crystal & symmetry & method & remark & ΔHf [eV atom⁻¹] \\
\hline
NbReB₂ & Amm2, orthorhombic & HSE06 & - & -0.57 \\
Ni₃Pd₂CrP₃ & Amm2, orthorhombic & rVV10 & - & -0.39 \\
Sc2IrSn & P4/mmm & SevenNet-0 (machine-learned potential) & - & -0.85 \\
Ca6SnSe2S6 & Fm-3m & PBEsol & - & -1.79 \\
CdAuCuGeS₃Te & P1, triclinic & PBEsol & - & -0.26 \\
Al₂Cu₂SeTe₃ & C2, monoclinic & HSE06 & - & -0.58 \\
Hf4ZnC2S & P-6m2 & r2SCAN & - & -1.08 \\
NiPdSi₂ & Pmc2₁, orthorhombic & HSE06 & - & -0.58 \\
AgAl4Si & R-3m & r2SCAN & - & 0.06 \\
Ga₂CuRu & Fm3̄m, cubic & PBEsol & - & -0.14 \\
Pb₅S₄Se & I4/mmm, tetragonal & PBEsol & - & -0.55 \\
Ag₄Pt₃Pd & C222, orthorhombic & PBEsol & - & 0.04 \\
SnHgAgCuSe₄ & I4̄, tetragonal & WC & doubtful: it includes the strain energy of another functional's geometry & -0.22 \\
Cd2ZnSeSTe & C2 & HSE06 & - & -0.71 \\
Mg2HgZnTe4 & P-4m2 & optB88-vdW & - & -0.60 \\
RbNaPtC2 & P3m1 & PET-MAD-S 1.6 (machine-learned potential) & - & -0.12 \\